Compound  System  Functional  Remark  E_ads of the unreacted molecule (negative = bound) [eV]  Energy change on going from the separated reactants to the product [eV]  Energy of the product at the best site found, relative to the separated reactants [eV]
α-cristobalite SiO2(101) with single silanols (one OH per surface Si) at 4.9 per nm²  reaction O-Mo(NtBu)2(NMe2)* + H2O → O-Mo(NtBu)(NHtBu)(NMe2)(OH)* (addition across a double bond; following O-H* + Mo(NtBu)2(NMe2)2 → O-Mo(NtBu)2(NMe2)* + HNMe2; the grafted Mo is bonded to one O of the surface), 1.63 nm² surface cell  ωB97M-V//r²SCAN+rVV10  not checked against measurements  -0.67  -0.48  -0.64